Simulation summary

[HSE06 hybrid DFT] KAcSn2Se4 [I4/mmm]: m_h* (harmonic average over directions) = 0.090 m_0
[r2SCAN meta-GGA] BaTa2As2O11 [#166], -2.4% isotropic strain within the (11-20) plane (remark: doubtful: two programs disagree under PBEsol): shortest bond length from O to its first coordination sphere = 1.649 Å
[rigid-ion Morse (force field)] BaSrSnO4 [#63]: bulk elastic modulus = 104 GPa
[r2SCAN meta-GGA] orthorhombic bismuth metasilicate [#36], uniaxial strain ∥ [100]: -3%: first-shell Si bond distance (max.) = 1.668 Å, mean transverse normal strain = 0.781 %
[r2SCAN meta-GGA] KGaTe2 [#122]: heat of formation = -0.8 eV atom⁻¹
[HSE06 hybrid DFT] K3Lu3SeS5 [#157]: heat of formation = -2.0 eV atom⁻¹
[TM] BSiSbN4 [R3]: mean atomic volume = 15 Å³ per atom
[N12] Be2Si2P3Sb [C2] (remark: without LO-TO splitting): highest phonon wavenumber at q = 0 (without LO–TO splitting) = 639 cm^-1